First-principles data

Compound; Case; Functional; Remark; Calculated E_LUMO − E_HOMO of the thin slab before the step (surface states counted) [eV]; Calculated electronic gap of the thin slab model with its surface states following the reaction and release of any volatile product [eV]
α-cristobalite SiO2(101) with 4.9 NH2 per nm²; reaction N-H* + BCl3 → N-BCl2* + HCl (first ligand exchange), 1.63 nm² cell; r²SCAN+rVV10; the surface is metastable, as it has a lower form; 5.43; 5.22